Computed values

[r²SCAN+rVV10] Pt6TaHf2Sc3 [Cmmm]: DOS within ~0.4 eV of EF = 0.750 states/eV per atom
[r2SCAN] Fe7SnAl4 [P-3m1]: DOS within ~0.4 eV of EF = 0.628 states/eV per atom, spin polarisation of the electronic states near the Fermi level = -53.39 %, largest local spin magnetic moment μ_spin = 2.698 μB
[HSE06] L12 PtNi3 [Pm-3m], spins ferromagnetic: DOS within ~0.4 eV of EF = 0.512 states/eV per atom, spin polarisation of the electronic states near the Fermi level = -53.00 %, largest local spin magnetic moment μ_spin = 0.934 μB
[HSE06] SnCo6TeSe [I4mm], spin-unpolarized: DOS within ~0.4 eV of EF = 0.433 states/eV per atom
[r²SCAN+rVV10] Nb2FeBa3O9 [P-3m1]: DOS within ~0.4 eV of EF = 0.126 states/eV per atom, spin polarisation of the electronic states near the Fermi level = -97.91 %, largest local spin magnetic moment μ_spin = 3.701 μB
[SOGGA] V2Co4PtGeSi4 [I4mm]: DOS within ~0.4 eV of EF = 0.698 states/eV per atom, spin polarisation of the electronic states near the Fermi level = 8.10 %, largest local spin magnetic moment μ_spin = 0.445 μB
[HSE06] Al8SiCN4S2 [Amm2], -4.5% strain applied along the [100] axis: DOS within ~0.4 eV of EF = 0.062 states/eV per atom
[PBEsol] Al8Cu4Np [I4/mmm], +3% biaxial strain parallel to (001): DOS within ~0.4 eV of EF = 0.687 states/eV per atom, spin polarisation of the electronic states near the Fermi level = 54.43 %, ΔE vs. the undeformed cell = 19.36 meV per atom, mean in-plane stress (negative in compression) = 6.420 GPa